DFT results

crystal & symmetry & method & remark & formation energy [eV per atom] & experimental value \\
\hline
ordered PtS$_{0.5}$Se$_{1.5}$ & P2/m, #10 & r²SCAN+rVV10 & doubtful: it includes the strain energy of another functional's geometry & -0.45 & - \\
LiFeAs & P4/nmm & PBEsol & - & -0.48 & - \\
YPb$_2$ & P6/mmm, #191 & PET-MAD-S 1.6 (machine-learned potential) & - & -0.30 & YPb2 (phase not stated): formation enthalpy -111.7 kJ/mol (direct isoperibol calorimetry) \\
Li$_2$TaNbO$_6$ & P4mm, #99 & SevenNet-l3i5+D3(BJ) (machine-learned potential) & - & -2.53 & - \\
Al$_2$Ga$_2$N$_3$As & Cm, #8 & PBEsol & doubtful: it includes the strain energy of another functional's geometry & -0.50 & - \\
MoPF & P-6m2, #187 & LDA & doubtful: it includes the strain energy of another functional's geometry & -0.72 & - \\
AlB$_3$N$_3$P & P3m1, #156 & LDA & - & -1.04 & - \\
Zr$_2$TiSiO$_8$ & I-4m2, #119 & SevenNet-l3i5 (machine-learned potential) & - & -3.10 & - \\